Simulation summary

Calculations on TaNbSb2 (Pc) with PET-OMAD-S (machine-learned potential) yield a ΔHf of -0.1 eV per atom.